First-principles data

With r2SCAN meta-GGA, we obtain for NiTe2 in Pnma an rms Fermi velocity of 5.11 10⁵ m/s, a plasma frequency along the a axis of 4.07 eV, a ħω_p,b of 3.74 eV and a plasma frequency for light polarized along c of 3.68 eV.